First-principles data

CsSrMnI6 [P1] was studied in HSE06, where its computed energy gap equals 1.99 eV.